Computed values

Ca₅Ti₄O₁₃ (Ruddlesden-Popper), zero-stress Cmc2_1 structure, axes as in the ideal tetragonal RP cell, a ≤ b
functional: PBEsol
remark: not checked against measurements
average M–X–M angle between connected octahedra: 154.6 °
largest deviation of α, β or γ from 90°: 0.9 °

perovskite-phase SrTiO₃ with Ca occupying 4 of the Sr sites and Hf occupying 4 of the Ti sites in 8 formula units, single stress-free SQS cell, P1, axes apc ≤ bpc ≤ cpc
functional: LDA
remark: not checked against measurements; the perovskite cell's tilts and polarity may come from its cation order
average M–X–M angle between connected octahedra: 154.6 °
largest deviation of α, β or γ from 90°: 0.7 °

perovskite CaTiO3 with 1 Cd for Ca in 8 formula units, stress-free, space group Pm, pseudocubic axes a ≤ b ≤ c
functional: LDA
remark: not checked against measurements; the perovskite cell's tilts and polarity may come from its cation order
average M–X–M angle between connected octahedra: 152.2 °
largest deviation of α, β or γ from 90°: 1.2 °